Computed values

MgCu2SiS2Se2 in No. 5 | hybrid DFT (HSE06) | average electron effective mass: 0.22 m_e
15R-zinc sulphide | hybrid DFT (HSE06) | average electron effective mass: 0.20 m_e [expt.: ZnS (phase not stated): electron mass 0.28 m_e (300 K)]
3R-molybdenum disulphide in No. 160, sheared by +3% between the [1-100] and [0001] axes | rev-vdW-DF2 (remark: doubtful) | average electron effective mass: 0.65 m_e [expt.: MoS2 (P63/mmc): electron mass 0.85 m_e (approximate, electron-doped surface layer, density of order 1e13 cm-2, ARPES)]
ZnGa2S4 in Fd-3m | DFT-PBEsol | average electron effective mass: 0.44 m_e
krypton in No. 194, pressurized to 4 GPa | HSEsol | average electron effective mass: 0.37 m_e [expt.: Kr (solid, Fm-3m) at ambient pressure: electron mass 0.5 m_e (from Wannier series of methyl iodide impurity, impurity absorption spectra)]
Sr3TiSnO7 in No. 107 | DFT (r2SCAN) | average electron effective mass: 0.70 m_e
Hf2Sn3S6Se4 in P3m1 | SCAN+rVV10 | average electron effective mass: 0.54 m_e
ordered Ba0.5Sr0.5Se0.75Te0.25 in No. 47, (001) in-plane biaxial strain of -2% | DFT-PBEsol | average electron effective mass: 0.35 m_e